First-principles data

Q: What does r2SCAN+rVV10 give for the band of the N-H stretch of weakly hydrogen-bonded NH2 bonded to Hf and Si (the higher in wavenumber of 2 such; one mode per cell) at the reacting site after the step N-H* + Hf(NEtMe)4 → N-Hf(NEtMe)3* + HNEtMe on (101)-oriented alpha-cristobalite SiO2 with 4.9 surface NH2 sites per nm² (A_cell = 1.6 nm²) (remark: not checked against measurements; one of several forms of this termination; the product may have lower forms)?
A: The I_IR per cell (E ⊥ surface) is 22 km/mol.